strontium metatantalate (SrTa2O6) (space group C2/m) was studied in GGA-PBE, where its magnetic moment per atom equals 0.00 Bohr magnetons per atom.
Ga3 Zr5 (space group P63/mcm) was studied in GGA-PBE, where its rigidity modulus equals 50 GPa and its Young modulus equals 131 GPa.
europium orthosilicate (Eu2SiO4) (space group Cmcm) was studied in r²SCAN, where its formation energy from the elements equals -3.17 eV atom⁻¹.
K1 S3 Ta1 (space group P21/m) was studied in r²SCAN+rVV10, where its V/N equals 26.1 Å³/atom.
Within r²SCAN+rVV10, PbEu3Se4 (space group Pmmm) (remark: the magnetic order is undecided) is found to have a highest magnetic moment on any atom of 6.84 μ_B, a net magnetization of 1.07 T, a modulus of the electron spin polarization P(E_F) of 100 % and an energy by which FM order is favored over the best competing order of 3 meV per magnetic atom.
Within r²SCAN, Al1 Ru2 Sc1 (space group Fm-3m) is found to have a magnetic moment per atom of 0.00 Bohr magnetons per atom.
Within r²SCAN+U, Sr2Co2O5 (space group P4/nbm) is found to have a formation energy from the elements of -2.06 eV atom⁻¹.
Within r²SCAN, Ba1 Fe4 O7 (space group P312) is found to have a calculated VBM–CBM gap of 1.27 eV.